Simulation summary

According to DFT (r2SCAN), CdMn2Si (space group P4/mmm) (remark: doubtful) has a formation energy of -0.03 eV per atom.
Experiment gives Mg0.5Zn0.5O (alloy) a band gap of 4.5 eV (film, metastable solid solution). According to DFT (LDA), ordered Mg0.5Zn0.5O (space group C222) (lattice parameters set to CdZnO2 values) has a calculated band gap of 1.27 eV.
According to DFT (PBEsol), CuCd2GaSe4 (space group I-4) (-2.4% biaxial strain in the (110) plane) has an energy relative to the unstrained cell of 8.526 meV/atom and a mean in-plane stress, positive in tension of -2.314 GPa.
According to vdW-DF-C09, GaAl2NP2 (space group P3m1) (remark: doubtful: the gap is so narrow that the bands may be crossed or inverted) has a calculated smallest direct gap of 0.085 eV.